DFT results

We ran GGA-PBEsol on orthorhombic ordered AlP0.5As0.5 (Pmn21) (biaxially strained by -0.8% in the (001) plane) and found that its strain energy E_s is 1.578 meV/atom and its mean in-plane stress (negative in compression) is -1.429 GPa.
When trigonal BaK2S2 (P-3m1) (uniaxial strain ε = +0.5% along [11-20]) is calculated with GGA-PBEsol, the strain energy E_s is 0.057 meV/atom and the axial stress under uniaxial loading (tensile positive) is 0.173 GPa.
When KMgSb (P4/nmm) (-4.5% biaxial strain in the (110) plane) is calculated with DFT-LDA (remark: doubtful), the strain energy E_s is 26.39 meV/atom.
When trigonal Ga2InP3 (P3m1) (biaxially strained by -1.5% in the (0001) plane) is calculated with PET-OMAD-S (machine-learned potential), the strain energy E_s is 4.807 meV/atom and the mean in-plane stress (negative in compression) is -2.389 GPa.